a shorted capacitor of polar (Pca21) Hf0.5Zr0.5O2 (001) between O-ended IrO2(100) electrodes, 8 cation planes thick, ordered alloy, rutile IrO2 strained to fit the film, abrupt single-domain model, polarization counted from cubic fluorite, with 1/2 N added for each outermost cation at its top interface, polarized away from the top interface, at the interface that the polarization points toward by r²SCAN+rVV10 (remark: not checked against measurements; an electrode reconstructed; the film reconstructed here) => areal density of contacts from the film's O to the electrode's Ir 7.6 per nm², shortest length of contacts from the film's O to the electrode's Ir 1.91 Å, mean length of contacts from the film's O to the electrode's Ir 2.02 Å, areal density of contacts from the film's Hf to the electrode's O 5.0 per nm², shortest length of contacts from the film's Hf to the electrode's O 2.03 Å, mean length of contacts from the film's Hf to the electrode's O 2.12 Å
Si vacancy with added 2 H near the interface of HfO₂ on Si(001), 3.1 Å deep in Si, interface 1, top HfO₂/Si(001) interface by TASK (remark: one site in one model; shallow levels aren't counted) => stable charge with the Fermi level at the VBM of Si 0.00 e, stable charge with the Fermi level at the CBM of Si -1 e